Computed values

rev-vdW-DF2 predicts that atomic H adsorbed as a layer on the Al- and Ru-terminated (110) face of RuAl (H coverage of 10.5 atoms/nm²) (remark: this method missed its lab check on pure metals) has a mean adsorption energy per adsorbed H atom w.r.t. ½ H2 in the gas phase, negative if exothermic of -0.66 eV.

BEEF-vdW on rescaled rev-vdW-DF2 geometries gives a layer of H adatoms on Rh(100) (H coverage of 10.4 atoms/nm²) (remark: the same calculation in rev-vdW-DF2 missed its lab check on pure metals) a mean adsorption energy per adsorbed H atom w.r.t. ½ H2 in the gas phase, negative if exothermic of -0.28 eV.